First-principles data

We ran PET-OMat-S (machine-learned potential) on monoclinic Ga$_{3}$V$_{3}$N$_{8}$ (Pm) and found that its lowest optical phonon frequency at Γ (imaginary shown as negative) is 62.84 cm-1.

We ran GGA-PBE on orthorhombic YGaSe$_{2}$H$_{2}$ (Pmm2) (remark: doubtful: it includes the strain energy of another functional's geometry) and found that its formation energy from the elements is -0.46 eV per atom.